First-principles data

1. diamond cubic Si [Fd-3m], interstitial C next to interstitial N, charge -1, Cs symmetry, local vibrational mode: the 3rd highest of 6: r2SCAN mode frequency (harmonic) 805 cm^-1, harmonic vibrational frequency (64-site supercell, single k-point) 812 cm^-1, vibrational frequency in the harmonic approximation with the defect's C labelled as ¹³C rather than ¹²C 783 cm^-1, harmonic vibrational frequency with silicon-30 substituted for silicon-28 at a site 1.77 Å from the defect's nitrogen atom 800 cm^-1
2. Q³ α-cristobalite SiO2(101) surface (4.9 SiOH nm⁻²), band of the bend of CH bonded to two C and Hf (the 6th highest in wavenumber of 6 such; 3 modes per cell) at the reacting site after the step O-Hf(C5H5)(NMe2)2* → O-HfH(C5H5)(NMe2)* + MeN=CH2 (earlier: HfCp(NMe2)3 binds at O-H and loses NMe2 as HNMe2), lateral cell size 1.6 nm²: r2SCAN+rVV10 (remark: such values missed their lab check in r2SCAN+rVV10; the product may have lower forms) intensity-weighted centroid of the harmonic frequencies 827 cm^-1, harmonic freq. (deuterated, H → D) 641 cm^-1